Simulation summary

Crystal	Space group	Method	Result
LaGeBO₅	P3₁	r2SCAN	highest piezoelectric coupling k² for thickness-longitudinal vibration 0.3 %; largest d_33 over all crystal orientations 2.2 pC/N; e_33,max 0.27 C/m2; maximum e31,f 0.41 C/m2; maximum piezoelectric voltage constant g_33 21.6 mV m/N; maximum piezoelectric energy-harvesting FOM (e31,f)²/(ε_0ε_r) 1.7 GPa
CdZn₂Te₃ (cadmium zinc telluride)	Cc	r2SCAN	highest piezoelectric coupling k² for thickness-longitudinal vibration 0.0 %; largest d_33 over all crystal orientations 0.8 pC/N; e_33,max 0.04 C/m2; maximum e31,f 0.04 C/m2; maximum piezoelectric voltage constant g_33 7.9 mV m/N; maximum piezoelectric energy-harvesting FOM (e31,f)²/(ε_0ε_r) 0.0 GPa
MgCd₃S₄ (magnesium cadmium sulfide)	P4̄3m	r2SCAN+rVV10	highest piezoelectric coupling k² for thickness-longitudinal vibration 2.2 %; largest d_33 over all crystal orientations 7.6 pC/N; e_33,max 0.39 C/m2; maximum e31,f 0.38 C/m2; maximum piezoelectric voltage constant g_33 99.3 mV m/N; maximum piezoelectric energy-harvesting FOM (e31,f)²/(ε_0ε_r) 2.0 GPa
wurtzstannite ZnCu₂GeS₄	-	r2SCAN	highest piezoelectric coupling k² for thickness-longitudinal vibration 0.2 %; largest d_33 over all crystal orientations 1.4 pC/N; e_33,max 0.15 C/m2; maximum e31,f 0.17 C/m2; maximum piezoelectric voltage constant g_33 15.2 mV m/N; maximum piezoelectric energy-harvesting FOM (e31,f)²/(ε_0ε_r) 0.3 GPa
InGa₃O₆ (indium gallium oxide)	Cm	r2SCAN	highest piezoelectric coupling k² for thickness-longitudinal vibration 17.7 %; largest d_33 over all crystal orientations 20.7 pC/N; e_33,max 1.96 C/m2; maximum e31,f 2.28 C/m2; maximum piezoelectric voltage constant g_33 130.9 mV m/N; maximum piezoelectric energy-harvesting FOM (e31,f)²/(ε_0ε_r) 28.6 GPa
MnCu₂SiS₄	I4̄	r2SCAN, with HSE06's ε∞	highest piezoelectric coupling k² for thickness-longitudinal vibration 0.3 %; maximum piezoelectric voltage constant g_33 34.4 mV m/N; maximum piezoelectric energy-harvesting FOM (e31,f)²/(ε_0ε_r) 0.7 GPa; maximum thickness-shear mode (TSM) coupling k² 1.2 %
Mg₂AsN₃	Cmc2₁	r2SCAN	highest piezoelectric coupling k² for thickness-longitudinal vibration 15.7 %; largest d_33 over all crystal orientations 15.5 pC/N; e_33,max 1.82 C/m2; maximum e31,f 1.56 C/m2; maximum piezoelectric voltage constant g_33 120.0 mV m/N; maximum piezoelectric energy-harvesting FOM (e31,f)²/(ε_0ε_r) 21.9 GPa
Ga₂ZnGeN₄	Pmn2₁	r2SCAN	highest piezoelectric coupling k² for thickness-longitudinal vibration 1.3 %; largest d_33 over all crystal orientations 2.5 pC/N; e_33,max 0.71 C/m2; maximum e31,f 0.59 C/m2; maximum piezoelectric voltage constant g_33 25.6 mV m/N; maximum piezoelectric energy-harvesting FOM (e31,f)²/(ε_0ε_r) 3.7 GPa